Simulation summary

* rhombohedral LiNbO$_{3}$ in No. 161, -1.5% (10$\bar{1}$0) biaxial strain, out-of-plane dimension fixed: PBEsol average nearest-neighbour interatomic distance 1.904 Å, minimum first-shell coordination distance d$_{min}$ of Li 1.999 Å, maximum distance from Li to its first-shell neighbors 2.229 Å
* ordered In$_{0.25}$Ga$_{0.25}$Al$_{0.5}$N in No. 111, 2.5 GPa: PBE softest optical mode frequency at q = 0 (negative if unstable) 152.1 cm^-1
* Ca$_{3}$Zn$_{2}$O$_{5}$ in No. 166: r2SCAN calculated E$_{g}$ (direct) 3.362 eV
* MoReTe$_{4}$ in No. 8: r2SCAN+D3(BJ) formation energy per atom -0.1 eV atom⁻¹